DFT results

Within DFT (r2SCAN), SrPd2In (Pmma) is found to have a nearest neighbours (Pd–In) of 2.68 Å, a nearest neighbours (Pd–Pd) of 2.82 Å and a nearest neighbours (Sr–Pd) of 3.01 Å. Within r2SCAN+rVV10, S2O5F2 (P-421c) is found to have a nearest neighbours (S–O) of 1.41 Å and a nearest neighbours (S–F) of 1.54 Å. Within DFT (r2SCAN), tetragonal Y2CuZn7 (P-4m2) is found to have a nearest neighbours (Zn–Zn) of 2.41 Å, a nearest neighbours (Cu–Zn) of 2.45 Å and a nearest neighbours (Y–Zn) of 3.14 Å. orthorhombic HfZr2Ir2In3 (Amm2) was studied in DFT (r2SCAN), where its nearest neighbours (Hf–Ir) equals 2.76 Å, its nearest neighbours (Zr–Ir) equals 2.79 Å and its nearest neighbours (Ir–In) equals 2.95 Å. Within DFT (r2SCAN), Na5CaTaP4 (Cc) is found to have a nearest neighbours (Ta–P) of 2.37 Å, a nearest neighbours (Na–P) of 2.84 Å and a nearest neighbours (Ca–P) of 2.90 Å. Within DFT (r2SCAN), orthorhombic KPt5Ge2 (Immm) is found to have a nearest neighbours (Pt–Ge) of 2.44 Å and a nearest neighbours (K–Ge) of 3.18 Å. orthorhombic C9H3Cl3O3 (P212121) was studied in r2SCAN+rVV10, where its nearest neighbours (C–H) equals 1.08 Å, its nearest neighbours (C–O) equals 1.19 Å, its nearest neighbours (C–C) equals 1.39 Å and its nearest neighbours (C–Cl) equals 1.78 Å. Within r2SCAN+U, hexagonal Na5Np3O12 (P-62m) is found to have a nearest neighbours (Np–O) of 1.87 Å and a nearest neighbours (Na–O) of 2.31 Å. Nb5Pt3O (P63/mcm) was studied in DFT (r2SCAN), where its nearest neighbours (Nb–O) equals 2.27 Å, its nearest neighbours (Nb–Nb) equals 2.52 Å and its nearest neighbours (Nb–Pt) equals 2.74 Å. Within DFT (r2SCAN), tetragonal La2Ni3IrGe4 (P-4m2) is found to have a nearest neighbours (Ni–Ge) of 2.41 Å, a nearest neighbours (Ir–Ge) of 2.48 Å and a nearest neighbours (La–Ni) of 3.20 Å. Within DFT (r2SCAN), tetragonal TbZn2PN4 (I-42m) is found to have a nearest neighbours (P–N) of 1.65 Å, a nearest neighbours (Zn–N) of 2.03 Å and a nearest neighbours (Tb–N) of 2.40 Å. Within DFT (r2SCAN), monoclinic Ce5CmN6 (C2/m) is found to have a nearest neighbours (Ce–N) of 2.53 Å and a nearest neighbours (Cm–N) of 2.54 Å. orthorhombic Sc2RuPdGa4 (Amm2) was studied in DFT (r2SCAN), where its nearest neighbours (Ru–Ga) equals 2.53 Å, its nearest neighbours (Pd–Ga) equals 2.55 Å, its nearest neighbours (Sc–Ru) equals 2.73 Å and its nearest neighbours (Sc–Pd) equals 2.79 Å. C8H16F4O2Te (P-1) was studied in r2SCAN+rVV10, where its nearest neighbours (C–H) equals 1.09 Å, its nearest neighbours (C–O) equals 1.44 Å and its nearest neighbours (Te–F) equals 1.88 Å. Within DFT (r2SCAN), hexagonal Mg14GaBi (P-6m2) is found to have a nearest neighbours (Mg–Mg) of 3.09 Å, a nearest neighbours (Mg–Ga) of 3.10 Å and a nearest neighbours (Mg–Bi) of 3.16 Å. Within DFT (r2SCAN), monoclinic La4Pd2Sn5 (C2/m) is found to have a nearest neighbours (Pd–Sn) of 2.73 Å and a nearest neighbours (La–Sn) of 3.25 Å.